PbMgF₆ (R3̄)
functional: r2SCAN
electrons per atom (filled shells, Pb 6s): 0.8
band centre from the valence band top (filled shells, Pb 6s): -5.72 eV
electrons per atom (filled shells, Pb 6p): 0.6
band centre from the valence band top (filled shells, Pb 6p): -2.47 eV
electrons per atom (filled shells, F 2p): 5.6
band centre from the valence band top (filled shells, F 2p): -1.01 eV

Cs₃Ac₂PaTe₆ (C2/m)
functional: r2SCAN+rVV10
electrons per atom (filled shells, Pa 5f): 2.0
band centre from the Fermi level (filled shells, Pa 5f): -0.62 eV
electrons per atom (filled shells, Te 5s): 1.7
band centre from the Fermi level (filled shells, Te 5s): -11.75 eV
electrons per atom (filled shells, Te 5p): 4.7
band centre from the Fermi level (filled shells, Te 5p): -3.24 eV